Crystal & System & Method & Remark & Result \\
\hline
an isolated pair of neutral La and Pb atoms & lowest electronic state found, relative to the separate atoms & scalar-relativistic Hartree-Fock & not checked against measurements & two-body interaction energy at 0.4 Å separation 9629.4 eV; two-body interaction energy at 0.45 Å separation 6783.6 eV; two-body interaction energy at 0.5 Å separation 4936.0 eV; two-body interaction energy at 0.6 Å separation 2734.0 eV; two-body interaction energy at 0.7 Å separation 1593.6 eV; two-body interaction energy at 0.8 Å separation 980.2 eV \\
pair of neutral Os and Tl atoms in vacuum & zero of energy at infinitely separated atoms, lowest electronic state obtained & scalar-relativistic PBE0 & not checked against measurements; lacks spin-orbit coupling, which matters here & two-body interaction energy at 2 Å separation 2.951 eV; two-body interaction energy at 2.2 Å separation -0.324 eV; two-body interaction energy at 2.4 Å separation -1.712 eV \\
pair of neutral La and Re atoms in vacuum & zero of energy at infinitely separated atoms, lowest electronic state obtained & scalar-relativistic r²SCAN & not checked against measurements & two-body interaction energy at 0.4 Å separation 8846.8 eV; two-body interaction energy at 0.45 Å separation 6135.5 eV; two-body interaction energy at 0.5 Å separation 4406.8 eV; two-body interaction energy at 0.6 Å separation 2419.3 eV; two-body interaction energy at 0.7 Å separation 1382.9 eV; two-body interaction energy at 0.8 Å separation 818.5 eV \\
pair of neutral Re and Tl atoms in vacuum & zero of energy at infinitely separated atoms, lowest electronic state obtained & scalar-relativistic Hartree-Fock & not checked against measurements & two-body interaction energy at 0.45 Å separation 7981.5 eV; two-body interaction energy at 0.5 Å separation 5545.5 eV; two-body interaction energy at 0.6 Å separation 2860.0 eV; two-body interaction energy at 0.7 Å separation 1594.5 eV; two-body interaction energy at 0.8 Å separation 929.6 eV; two-body interaction energy at 0.9 Å separation 561.2 eV \\
pair of neutral Hf and Tl atoms in vacuum & zero of energy at infinitely separated atoms, lowest electronic state obtained & scalar-relativistic MP2 & not checked against measurements; lacks spin-orbit coupling, which matters here & two-body interaction energy at 1.2 Å separation 133.7 eV; two-body interaction energy at 1.3 Å separation 88.20 eV; two-body interaction energy at 1.4 Å separation 58.86 eV; two-body interaction energy at 1.5 Å separation 39.63 eV; two-body interaction energy at 1.8 Å separation 11.73 eV; two-body interaction energy at 2 Å separation 4.697 eV \\